compound; system; functional; remark; result
Si diffusion along the Σ11 (113)[1-10] symmetric tilt grain boundary in bcc Mo; -; RPBE; the same calculation in r2SCAN missed its lab check; "total activation energy for diffusion along [1-10] 1.72 eV; total activation energy for diffusion along [33-2] 3.14 eV; change in diffusion activation energy from bulk to boundary (direction of lowest activation energy) -2.06 eV; segregation-corrected activation energy difference, Q_gb + E_seg − Q_bulk (easiest direction) -3.32 eV"
tantalum diffusing through bulk rhodium; -; RPBE; the same calculation in r2SCAN missed its lab check; sum of migration energy and any defect formation energy 3.45 eV
diffusion of Ru along the boundary of a Σ7 (321)[-111] symmetric tilt bicrystal of fcc Ir; -; PBEsol; the same calculation in r2SCAN missed its lab check; "total activation energy for diffusion along [-111] 3.09 eV; total activation energy for diffusion along [1-45] 3.13 eV"
Zn diffusion along the Σ11 (113)[1-10] symmetric tilt grain boundary in fcc Cu; -; PBEsol; the same calculation in r2SCAN missed its lab check; "total activation energy for diffusion along [1-10] 1.37 eV; total activation energy for diffusion along [33-2] 1.87 eV; change in diffusion activation energy from bulk to boundary (direction of lowest activation energy) -0.64 eV; segregation-corrected activation energy difference, Q_gb + E_seg − Q_bulk (easiest direction) -0.72 eV"
Cu diffusion along the (11-22)[1-100] symmetric tilt grain boundary in hcp Ru; -; PBEsol; the same calculation in r2SCAN missed its lab check; "total activation energy for diffusion along [1-100] 4.29 eV; total activation energy for diffusion along [11-2-3] 3.71 eV; change in diffusion activation energy from bulk to boundary (direction of lowest activation energy) -1.31 eV; segregation-corrected activation energy difference, Q_gb + E_seg − Q_bulk (easiest direction) -1.58 eV"
Ta self-diffusion along the Σ11 (332)[1-10] symmetric tilt grain boundary in bcc Ta; -; RPBE; the same calculation in r2SCAN missed its lab check; "total activation energy for diffusion along [1-10] 2.61 eV; total activation energy for diffusion along [11-3] 2.05 eV; change in diffusion activation energy from bulk to boundary (direction of lowest activation energy) -1.53 eV"
sulfur diffusion along the coincidence-site-lattice interface between copper (111) and nitrogen-terminated TiN(111); matched at 4:3 surface cells, rotated by 30°, TiN strained by -2.4% and -2.4%; RPBE; "the same calculation in r2SCAN missed its lab check; an idealized interface"; "total activation energy for diffusion along [-101] 0.13 eV; total activation energy for diffusion along [1-21] 0.13 eV; change in diffusion activation energy from bulk to boundary (direction of lowest activation energy) -1.15 eV; segregation-corrected activation energy difference, Q_gb + E_seg − Q_bulk (easiest direction) -1.33 eV"
lateral Ge transport along the coincidence interface of the (111) face of Cu with the Si-terminated (111) face of 3C-SiC; matched at 13:9 surface cells, rotated by 13.9°, SiC strained by -1.4% and -1.4%; RPBE; "the same calculation in r2SCAN missed its lab check; an idealized interface"; "total activation energy for diffusion along [-101] 1.62 eV; total activation energy for diffusion along [1-21] 1.62 eV; change in diffusion activation energy from bulk to boundary (direction of lowest activation energy) 0.10 eV; segregation-corrected activation energy difference, Q_gb + E_seg − Q_bulk (easiest direction) -0.29 eV"